Calculated properties

## CoIrNi2Cu4 [Pc], 2 + 2 superlattice
GGA-PBE results
mean bond length at the Co site for 12-fold coordination: 2.567 Å
mean bond length at the Ir site for 12-fold coordination: 2.584 Å

## MnCoPt2Pd2Ni2 [Pmmm], 1 + 1 superlattice
GGA-PBEsol results
mean bond length at the Co site for 12-fold coordination: 2.627 Å